Computed values

| crystal | case | functional | remark | initial-state In 1s binding-energy shift (relative to its element's mean in the defect-free film) [eV] | initial-state In 1s binding-energy shift (relative to the same atom without the defect) [eV] |
|---|---|---|---|---|---|
| amorphous In-Ga-Zn oxide (In:Ga:Zn = 2:3:1) | In atom (bonded to 6 O; 3.98 Å from the defect) at an O vacancy (charge +2; the missing O was bonded to 2 In, 1 Ga and 1 Zn; nearest metals In at 2.0 Å, Zn at 2.0 Å, In at 2.4 Å, Ga at 2.6 Å and Ga at 3.6 Å) | r²SCAN | not checked against measurements; a learned potential made the glass; without the cell's charged background, about 0.2 eV higher per unit of positive charge; with the core hole its sign may differ | 0.07 | 0.29 |
| amorphous In-Ga-Zn oxide (In:Ga:Zn = 5:1:6) | In atom (bonded to 5 O; 2.61 Å from the defect) at an O vacancy with one H 2.5 Å away (charge -1; as H on metal; the missing O was bonded to 2 In and 2 Zn; the metals nearest to the vacant site are In at 1.6 Å, In at 1.9 Å, In at 2.5 Å, Zn at 2.5 Å and Zn at 2.8 Å) | r²SCAN | not checked against measurements; a learned potential made the glass; it may ionize in a larger cell; metals trap two of the electrons, and in HSE06 such forms are almost never as stable as charge +1; includes a lasting rearrangement of the glass; without the cell's charged background, about 0.2 eV higher per unit of positive charge; with the core hole its sign may differ | 0.10 | 0.28 |
| amorphous oxide of In and Zn in the atomic ratio 5:1 | In atom (bonded to 6 O; 3.84 Å from the defect) at interstitial H (charge -1; as H on metal; nearest metals Zn at 1.7 Å, In at 2.2 Å, In at 2.4 Å, Zn at 3.1 Å and In at 3.1 Å) | r²SCAN | not checked against measurements; a learned potential made the glass; usually not the lowest form at this charge; includes a lasting rearrangement of the glass; without the cell's charged background, about 0.2 eV higher per unit of positive charge; with the core hole its sign may differ | 0.41 | 0.03 |
| amorphous oxide of In and Zn in the atomic ratio 1:2 | In atom (bonded to 6 O; 2.72 Å from the defect) at interstitial H (charge +1; as a hydroxyl; nearest metals Zn at 2.3 Å, Zn at 2.4 Å, In at 2.5 Å, Zn at 2.5 Å and Zn at 2.6 Å) | r²SCAN | not checked against measurements; a learned potential made the glass; without the cell's charged background, about 0.2 eV higher per unit of positive charge; with the core hole its sign may differ | -0.29 | 0.02 |
| amorphous In-Ga-Zn oxide (In:Ga:Zn = 3:1:1) | In atom (bonded to 5 O; to 6 O without the defect; 2.58 Å from the defect) at interstitial H (charge -1; as a hydroxyl; nearest metals Zn at 2.4 Å, In at 2.6 Å, Ga at 2.6 Å, In at 2.7 Å and In at 2.9 Å) | r²SCAN | not checked against measurements; a learned potential made the glass; metals trap two of the electrons, and in HSE06 such forms are almost never as stable as charge +1; includes a lasting rearrangement of the glass; without the cell's charged background, about 0.2 eV higher per unit of positive charge; with the core hole its sign may differ | 0.45 | 0.31 |
| amorphous In-Ga-Zn-O (In:Ga:Zn = 10:1:1) | In atom (bonded to 5 O; 2.72 Å from the defect) at an O vacancy holding two H (charge +2; as one H on metal and a hydroxyl; the missing O was bonded to 2 In and 1 Ga; nearest metals Ga at 1.8 Å, In at 2.0 Å, In at 2.3 Å, In at 3.2 Å and In at 3.5 Å) | r²SCAN | not checked against measurements; a learned potential made the glass; without the cell's charged background, about 0.2 eV higher per unit of positive charge; with the core hole its sign may differ | 0.25 | 0.40 |
| amorphous In-Ga oxide (In:Ga = 3:1) | In atom (bonded to 5 O and 1 H; to 6 O without the defect; 2.30 Å from the defect) at interstitial H (charge -1; as H on metal; nearest metals In at 1.8 Å, In at 2.1 Å, In at 2.3 Å, In at 2.8 Å and In at 3.5 Å) | r²SCAN | not checked against measurements; a learned potential made the glass; usually not the lowest form at this charge; without the cell's charged background, about 0.2 eV higher per unit of positive charge; with the core hole its sign may differ | -0.19 | 0.01 |
| amorphous In-Ga-Zn-O (In:Ga:Zn = 3:2:1) | In atom (with a share of the trapped electrons; neighbours O at 2.17, 2.18, 2.18 and 2.33 Å; nearest metal Ga at 2.68 Å; 1.81 Å from the defect) at an O vacancy (charge 0; the missing O was bonded to 1 In, 2 Ga and 1 Zn; nearest metals Ga at 1.8 Å, In at 1.8 Å, Zn at 2.5 Å, Ga at 2.5 Å and Ga at 3.5 Å) | r²SCAN | not checked against measurements; a learned potential made the glass; with the core hole its sign may differ | 0.36 | 0.27 |
| amorphous oxide of In and Ga in the atomic ratio 2:1 | In atom (bonded to 6 O; 2.70 Å from the defect) at interstitial H (charge -1; as a hydroxyl; nearest metals Ga at 2.4 Å, In at 2.7 Å, In at 2.8 Å, Ga at 2.8 Å and In at 3.0 Å) | r²SCAN | not checked against measurements; a learned potential made the glass; it may ionize in a larger cell; metals trap two of the electrons, and in HSE06 such forms are almost never as stable as charge +1; without the cell's charged background, about 0.2 eV higher per unit of positive charge; with the core hole its sign may differ | -0.07 | 0.08 |
| amorphous-phase In2O3 | In atom (bonded to 4 O; to 5 O without the defect; 2.43 Å from the defect) at an O vacancy (charge +2; the missing O was bonded to 3 In; nearest metals In at 2.3 Å, In at 2.4 Å, In at 3.3 Å, In at 3.4 Å and In at 4.0 Å) | r²SCAN | not checked against measurements; a learned potential made the glass; includes a lasting rearrangement of the glass; without the cell's charged background, about 0.2 eV higher per unit of positive charge; with the core hole its sign may differ | 0.04 | 0.25 |
| amorphous In-Ga-Zn oxide (In:Ga:Zn = 1:2:1) | In atom (bonded to 6 O; to 7 O without the defect; 3.67 Å from the defect) at interstitial H (charge -1; as H on metal; nearest metals Ga at 1.6 Å, Zn at 2.6 Å, Ga at 2.8 Å, Zn at 2.9 Å and In at 3.0 Å) | r²SCAN | not checked against measurements; a learned potential made the glass; usually not the lowest form at this charge; includes a lasting rearrangement of the glass; without the cell's charged background, about 0.2 eV higher per unit of positive charge; with the core hole its sign may differ | -0.16 | -0.10 |
| amorphous oxide of In and Zn in the atomic ratio 2:1 | In atom (bonded to 4 O and 1 H; to 5 O without the defect; 2.08 Å from the defect) at an O vacancy holding two H (charge +2; as one H on metal and a hydroxyl; the missing O was bonded to 3 In and 1 Zn; nearest metals In at 2.1 Å, In at 2.1 Å, In at 2.6 Å, Zn at 2.9 Å and In at 3.2 Å) | r²SCAN | not checked against measurements; a learned potential made the glass; without the cell's charged background, about 0.2 eV higher per unit of positive charge; with the core hole its sign may differ | 0.07 | 0.42 |
| amorphous In-Ga oxide (In:Ga = 1:2) | In atom (bonded to 5 O and 1 H; to 7 O without the defect; 2.25 Å from the defect) at interstitial H (charge -1; as H on metal; nearest metals In at 1.7 Å, In at 2.3 Å, Ga at 3.0 Å, In at 3.1 Å and Ga at 3.1 Å) | r²SCAN | not checked against measurements; a learned potential made the glass; usually not the lowest form at this charge; without the cell's charged background, about 0.2 eV higher per unit of positive charge; with the core hole its sign may differ | 0.31 | 0.13 |
| amorphous oxide of In and Ga in the atomic ratio 1:5 | In atom (bonded to 5 O; 3.54 Å from the defect) at interstitial H (charge -1; as a hydroxyl; nearest metals Ga at 2.3 Å, Ga at 2.7 Å, Ga at 2.7 Å, Ga at 2.7 Å and In at 2.8 Å) | r²SCAN | not checked against measurements; a learned potential made the glass; metals trap two of the electrons, and in HSE06 such forms are almost never as stable as charge +1; includes a lasting rearrangement of the glass; without the cell's charged background, about 0.2 eV higher per unit of positive charge; with the core hole its sign may differ | 0.00 | 0.10 |
| amorphous In-Ga-Zn-O (In:Ga:Zn = 4:1:1) | In atom (neighbours O at 2.12, 2.14, 2.15, 2.17 and 2.24 Å; H at 2.07 Å; nearest metal In at 3.18 Å; 2.07 Å from the defect) at an O vacancy holding two H (charge +2; as one H on metal and a hydroxyl; the missing O was bonded to 3 In; nearest metals In at 2.1 Å, In at 2.1 Å, In at 2.2 Å, In at 3.0 Å and In at 3.5 Å) | r²SCAN | not checked against measurements; a learned potential made the glass; the structure isn't a minimum in HSE06; without the cell's charged background, about 0.2 eV higher per unit of positive charge; with the core hole its sign may differ | 0.37 | 0.42 |
| amorphous In-Ga oxide (In:Ga = 1:1) | In atom (bonded to 6 O; to 5 O without the defect; 3.62 Å from the defect) at an O vacancy (charge +2; the missing O was bonded to 3 In and 1 Ga; nearest metals In at 2.4 Å, In at 2.4 Å, Ga at 2.5 Å, In at 2.6 Å and Ga at 3.1 Å) | r²SCAN | not checked against measurements; a learned potential made the glass; includes a lasting rearrangement of the glass; without the cell's charged background, about 0.2 eV higher per unit of positive charge; with the core hole its sign may differ | 0.06 | 0.04 |
| amorphous In-Ga-Zn-O (In:Ga:Zn = 2:1:3) | In atom (bonded to 4 O and 1 H; to 5 O without the defect; 2.08 Å from the defect) at an O vacancy holding one H (charge +1; as H on metal; the missing O was bonded to 3 In; nearest metals In at 2.1 Å, In at 2.2 Å, In at 2.6 Å, Ga at 2.7 Å and Ga at 3.2 Å) | r²SCAN | not checked against measurements; a learned potential made the glass; without the cell's charged background, about 0.2 eV higher per unit of positive charge; with the core hole its sign may differ | 0.31 | 0.49 |
| amorphous oxide of In and Zn in the atomic ratio 1:5 | In atom (bonded to 5 O; 3.64 Å from the defect) at an O vacancy (charge 0; the missing O was bonded to 1 In and 3 Zn; nearest metals Zn at 1.7 Å, Zn at 1.7 Å, Zn at 1.7 Å, In at 2.5 Å and In at 3.4 Å) | r²SCAN | not checked against measurements; a learned potential made the glass; with the core hole its sign may differ | 0.03 | 0.05 |
| amorphous In-Ga-Zn-O (In:Ga:Zn = 2:1:1) | In atom (bonded to 5 O; 3.11 Å from the defect) at an O vacancy holding two H (charge 0; as two H on metals; the missing O was bonded to 3 In; nearest metals In at 1.9 Å, In at 2.1 Å, In at 2.3 Å, In at 3.1 Å and Ga at 3.4 Å) | r²SCAN | not checked against measurements; a learned potential made the glass; with the core hole its sign may differ | 0.11 | 0.08 |
| amorphous In-Ga-Zn-O (In:Ga:Zn = 5:1:3) | In atom (neighbours O at 2.07, 2.09, 2.09, 2.16 and 2.24 Å; nearest metal Zn at 2.98 Å; 2.87 Å from the defect) at interstitial H (charge +1; as a hydroxyl; nearest metals Ga at 2.5 Å, In at 2.6 Å, In at 2.6 Å, In at 2.9 Å and In at 3.1 Å) | r²SCAN | not checked against measurements; a learned potential made the glass; without the cell's charged background, about 0.2 eV higher per unit of positive charge; with the core hole its sign may differ | 0.15 | 0.40 |